First-principles data

Task: estimate the r2SCAN result for an O atom (bonded to 2 In and 2 Zn; 3.69 Å from the defect) at an O vacancy (charge 0; the missing O was bonded to 3 In and 1 Zn; nearest metals Zn at 1.6 Å, In at 2.0 Å, In at 2.3 Å, In at 2.5 Å and Zn at 3.0 Å) in InGaZnO4 in the amorphous phase (remark: such values missed their lab check; a learned potential made the glass).
Answer: electric quadrupole coupling constant C_Q of the O-17 nucleus -3.09 MHz and electric-field-gradient (EFG) asymmetry η 0.61